Calculated properties

With OFR2, we obtain for La5Ag4Al (space group P4/mmm) a calculated E_g of 0.00 eV.
With LAK, we obtain for barium orthogermanate (Ba2GeO4) (space group I4/mmm) a calculated E_g^dir of 3.763 eV.